First-principles data

Calculations on Al(CH3CH(CH2)CH3)Br adsorbed on Al-terminated γ-TiAl(110) with rev-vdW-DF2 yield a d_min(Al–Ti), adsorbate Al to surface Ti of 2.67 Å, a nearest-neighbor distance from adsorbate Al to surface Al of 2.85 Å, a d_min(Br–Al), adsorbate Br to surface Al of 2.53 Å, an Al–Br bond length in the adsorbate of 2.62 Å, an Al–C bond length in the adsorbate of 2.00 Å and a longest C-C bond length in the adsorbate of 1.54 Å.
Calculations on an S atom (bonded to H and C, and to Mo of the surface; donating an H bond to O) of intact adsorbed MeSH on Mo(110)-(2×1) with 0.5 ML of O in threefold hollow sites (coverage 0.89 per nm²) with PBEsol ΔSCF on r²SCAN+rVV10 geometries (remark: its lab check passed, but had no case like this; at best metastable, as a reacted form is lower) yield a S 2p3/2 core-electron binding energy (CEBE) from EF on a scale anchored to one measured line of 163.75 eV.
With HSE06-D3(BJ)//r²SCAN+rVV10, we obtain for the etch step *Hf + *NH2 + HCl(g) + H2O(g) → *Hf-Cl + H2O(g) + NH3(g) (HCl turning NH2 into NH3, with H2O as the proton's relay) on aminated m-HfO2(001) with 3.8 bridging NH2 and 3.8 bridging OH per nm² (1.06 nm² cell) (remark: not checked against measurements; a barrierless path may exist; a better way to the gas may need less; a lower path may exist; the barrier may be largely the molecule's release from another site; the surface is metastable, as it has a lower form) an effective barrier including desorption, defined as the largest rise from any state to a later state of 1.55 eV.
With ωB97M-V/SMD//B3LYP-D4, we obtain for the first intermediate in the aqueous cleavage of the Mo-O bond of MoO2(OH)-OMoO2OH (a cluster model of MoO3) by HO2⁻ (keeping its O-O bond) (3 further explicit waters, etchant at 1 mol/L, a path on which the metal first binds the new group; at this point: with the bond whole and a new group other than water on the metal) a Mo-O Wiberg bond order (bond to the leaving group) of 0.70, a q_IAO(central Mo) of 1.91 e and an IAO-derived partial atomic charge on the O being displaced of -0.85 e.
With r²SCAN, we obtain for the Pt_{i} defect in beta-Si3N4 (space group P63/m, no. 176) (net spin 1 μB at charge -1 and 0 μB at charge -2) (remark: one charge is never the lowest (negative U); such values missed their lab check) a photoluminescence linewidth at 0 K for recombination of a conduction-band electron with the defect in charge state -1 of 0.59 eV and a photoluminescence linewidth at 0 K for recombination of a valence-band hole with the defect in charge state -2 of 0.56 eV.
With LDA, we obtain for In-doped wurtzite AlN (8.33% of cations replaced), dopants in full columns along [0001] (stress-free, Al44In4N48 cell) a static dielectric tensor component ε11 = ε22 at constant strain (3 ∥ c) of 8.39 and a static dielectric constant along c at fixed strain of 9.83.
With r²SCAN+rVV10, we obtain for AlCl3-adsorbed slab of hydroxylated tetragonal SrTiO3(001), SrO-ended, with 3.3/nm² OH bridging pairs of Sr and 3.3/nm² lattice OH (coverage 0.83 per nm², intact) (remark: not checked against measurements; the real surface's reconstruction is left out; the surface is metastable, as it has a lower form) an adsorption energy relative to ½ Al2Cl6 of -3.60 eV.
Calculations on the reaction MoH2(Cp)* → MoH(Cp)* + H* on Si-terminated tetragonal MoSi2(112) with harmonic transition-state theory on optB88-vdW//rev-vdW-DF2 (remark: the same calculation in rev-vdW-DF2 missed its lab check on barriers) yield a log10 of the reverse rate constant in s⁻¹ at 300 °C, per site at unit coverages of 4.1.